## PrBi₂O₄Cl (space group No. 123)
r2SCAN results
frequency of the most intense IR-active phonon: 269 cm⁻¹
integrated IR intensity (strongest peak): 4724 km/mol
total infrared intensity: 7213 km/mol
highest infrared-active longitudinal optical mode frequency: 527 cm⁻¹

## Na2Cd3(P2O7)2 (space group P-1)
r2SCAN results
frequency of the most intense IR-active phonon: 1065 cm⁻¹
integrated IR intensity (strongest peak): 1907 km/mol
total infrared intensity: 13795 km/mol
highest infrared-active longitudinal optical mode frequency: 1243 cm⁻¹

## AsSF (space group No. 11)
r2SCAN+rVV10 and r2SCAN results
frequency of the most intense IR-active phonon: 521 cm⁻¹
integrated IR intensity (strongest peak): 312 km/mol
total infrared intensity: 735 km/mol
highest infrared-active longitudinal optical mode frequency: 596 cm⁻¹

## CuFe₂F₈·2H₂O (space group No. 15)
r2SCAN+U and HSE06 results
frequency of the most intense IR-active phonon: 3452 cm⁻¹
integrated IR intensity (strongest peak): 2117 km/mol
total infrared intensity: 10100 km/mol
highest infrared-active longitudinal optical mode frequency: 3589 cm⁻¹

## Li₂B₁₀H₁₀ (space group No. 181)
r2SCAN results
frequency of the most intense IR-active phonon: 2582 cm⁻¹
integrated IR intensity (strongest peak): 708 km/mol
total infrared intensity: 3816 km/mol
highest infrared-active longitudinal optical mode frequency: 2595 cm⁻¹

## CaSnO₃ (space group No. 148)
r2SCAN results
frequency of the most intense IR-active phonon: 440 cm⁻¹
integrated IR intensity (strongest peak): 1091 km/mol
total infrared intensity: 3327 km/mol
highest infrared-active longitudinal optical mode frequency: 650 cm⁻¹

## RbSm(CO₃)₂ (space group No. 15)
r2SCAN results
frequency of the most intense IR-active phonon: 1354 cm⁻¹
integrated IR intensity (strongest peak): 2712 km/mol
total infrared intensity: 8141 km/mol
highest infrared-active longitudinal optical mode frequency: 1625 cm⁻¹

## celestine (SrSO₄) (space group No. 62)
r2SCAN results
frequency of the most intense IR-active phonon: 1062 cm⁻¹
integrated IR intensity (strongest peak): 831 km/mol
total infrared intensity: 3255 km/mol
highest infrared-active longitudinal optical mode frequency: 1263 cm⁻¹

## Ba₂ZnP₂ (space group No. 72)
r2SCAN+rVV10 and r2SCAN results
frequency of the most intense IR-active phonon: 195 cm⁻¹
integrated IR intensity (strongest peak): 978 km/mol
total infrared intensity: 2715 km/mol
highest infrared-active longitudinal optical mode frequency: 283 cm⁻¹

## ZnAlCrS4 (space group Imma)
r2SCAN and PBEsol+U results
frequency of the most intense IR-active phonon: 341 cm⁻¹
integrated IR intensity (strongest peak): 865 km/mol
total infrared intensity: 2834 km/mol
highest infrared-active longitudinal optical mode frequency: 435 cm⁻¹

## lanarkite-type Pb₂O(SeO₄)
r2SCAN results
frequency of the most intense IR-active phonon: 829 cm⁻¹
integrated IR intensity (strongest peak): 936 km/mol
total infrared intensity: 5104 km/mol
highest infrared-active longitudinal optical mode frequency: 891 cm⁻¹

## SrAu2(SO4)4 (space group C2/c)
r2SCAN results
frequency of the most intense IR-active phonon: 865 cm⁻¹
integrated IR intensity (strongest peak): 4222 km/mol
total infrared intensity: 14714 km/mol
highest infrared-active longitudinal optical mode frequency: 1374 cm⁻¹

## Tl₃VF₆ (space group No. 166)
r2SCAN+U and HSE06 results
frequency of the most intense IR-active phonon: 473 cm⁻¹
integrated IR intensity (strongest peak): 1649 km/mol
total infrared intensity: 3092 km/mol
highest infrared-active longitudinal optical mode frequency: 552 cm⁻¹

## La₃CuGeS₇ (space group No. 173)
r2SCAN results
frequency of the most intense IR-active phonon: 239 cm⁻¹
integrated IR intensity (strongest peak): 1963 km/mol
total infrared intensity: 4911 km/mol
highest infrared-active longitudinal optical mode frequency: 429 cm⁻¹

## Ag₂GaBSe₄ (space group No. 82)
r2SCAN results
frequency of the most intense IR-active phonon: 536 cm⁻¹
integrated IR intensity (strongest peak): 850 km/mol
total infrared intensity: 1829 km/mol
highest infrared-active longitudinal optical mode frequency: 550 cm⁻¹

## BiScO₃ (space group No. 62)
r2SCAN results
frequency of the most intense IR-active phonon: 287 cm⁻¹
integrated IR intensity (strongest peak): 584 km/mol
total infrared intensity: 5536 km/mol
highest infrared-active longitudinal optical mode frequency: 657 cm⁻¹